DFT results

| formula | symmetry | theory | calculated band gap E$_g$ [eV] | observed |
|---|---|---|---|---|
| Mg$_6$TaO$_8$ | Cmme | HSE06 | 1.50 | - |
| SrScO(BO$_3$) | Pnma | HSE06 | 5.93 | - |
| PoSe$_3$ | P2/m | optB86b-vdW | 0.09 | - |
| Be6PdPtTe8 | Pmm2 | HSE06 | 0.72 | - |
| CdI2-type HfSe$_2$ | - | HSE06 | 1.16 | band gap 1.13 eV |
| TiNb$_4$N$_{10}$ | P4/mmm | r2SCAN | 0.00 | - |
| Y$_3$InTe$_6$ | Cmc2$_1$ | HSE06 | 1.37 | - |
| Pb$_4$MgS$_5$ | R$\bar{3}$m | HSE06 | 0.71 | - |
| TlV3O8 | P21/m | HSE06 | 3.07 | - |
| ZnHfN$_2$ | Pmc2$_1$ | PBEsol | 2.13 | - |
| NaScS2 | R-3m | r2SCAN+rVV10 | 2.01 | - |
| SrCaZnP$_2$ | Cmc2$_1$ | DD-r2SCANH with spin-orbit coupling | 1.17 | - |
| CuCd$_3$AlTe$_5$ | P1 | HSE06 | 1.70 | - |
| MgAs$_2$Cl$_2$ | R$\bar{3}$m | HSE06+D3 | 2.41 | - |
| MoN$_2$ | P$\bar{6}$m2 | HSE06 | 1.29 | - |
| CaAlB$_3$O$_7$ | P3m1 | DD-r2SCANH | 9.89 | - |